Calculated properties

r2SCAN meta-GGA run on Nb at the Σ11 (113)[1-10] symmetric tilt grain boundary in fcc Ir, substituting on the most open Ir site, one solute atom per 0.86 nm² (remark: this method missed its lab check) finished: impurity segregation energy with respect to the substitutional position in bulk Ir (negative = attractive) = -0.09 eV
DFT (PBEsol) run on Cu solute at the CSL-matched Ir(111)‖Ti(0001) interface, one solute atom per 1.02 nm², matched at 16:13 surface cells, rotated by 13.9°, Ti strained by 2.7% and 2.7% (remark: not checked against measurements; an idealized interface, with no sites tried inside the Ti; the interface's composition is only metastable; a lower structure may exist) finished: energy change on moving the solute from a substitutional site in bulk Ir to the most stable segregation site = -0.29 eV
RPBE run on Ru at the Ir/β-Si3N4 coincidence phase boundary, (111) plane of Ir against (0001) plane of β-Si3N4, one solute atom per 1.60 nm², matched at 25:3 surface cells, rotated by 30°, Si3N4 strained by 3.2% and 3.2% (remark: not checked against measurements; an idealized interface, with no sites tried inside the Si3N4) finished: energy change on moving the solute from a substitutional site in bulk Ir to the most stable segregation site = -0.06 eV
r2SCAN meta-GGA run on F at the Ir(111)/TaN(0001) coincidence interface with N-terminated WC-type TaN, substituting on the most compressed Ir site, one solute atom per 1.02 nm², matched at 16:13 surface cells, rotated by 13.9°, TaN strained by 2.7% and 2.7% (remark: not checked against measurements; an idealized interface, with no sites tried inside the TaN) finished: impurity segregation energy with respect to the substitutional position in bulk Ir (negative = attractive) = -0.89 eV
r2SCAN+rVV10 run on Cu at the coincidence interface of Ir(111) with two sheets of graphene, substituting on the most open Ir site, one solute atom per 0.83 nm², matched at 13:16 surface cells, rotated by 13.9°, graphene strained by -0.5% and -0.5% (remark: not checked against measurements; an idealized interface, with no sites tried inside the graphene) finished: impurity segregation energy with respect to the substitutional position in bulk Ir (negative = attractive) = -0.37 eV
DFT (PBEsol) run on Mg segregant at the N-terminated Ir(111)/TiN(111) coincidence interface, one solute atom per 1.02 nm², matched at 16:13 surface cells, rotated by 13.9°, TiN strained by 0.8% and 0.8% (remark: not checked against measurements; an idealized interface, with no sites tried inside the TiN) finished: energy change on moving the solute from a substitutional site in bulk Ir to the most stable segregation site = -1.83 eV
r2SCAN meta-GGA run on Ru at the coincidence interface of Ir(111) with Al-terminated α-Al2O3(0001), substituting on the most compressed Ir site, one solute atom per 0.77 nm², matched at 3:1 surface cells, rotated by 30°, Al2O3 strained by -1.1% and -1.1% (remark: not checked against measurements; an idealized interface, with no sites tried inside the Al2O3; the cell's two interfaces act on each other across the thin layer) finished: impurity segregation energy with respect to the substitutional position in bulk Ir (negative = attractive) = -0.11 eV
r2SCAN meta-GGA run on Mo solute at the Ir(111)∥bcc-Ta(110) CSL interface, substituting on the most open Ir site, one solute atom per 0.77 nm², matched at 6:5 surface cells, rotated by 19.5°, Ta strained by 0.8% and -1.3% (remark: not checked against measurements; an idealized interface, with no sites tried inside the Ta) finished: impurity segregation energy with respect to the substitutional position in bulk Ir (negative = attractive) = 0.97 eV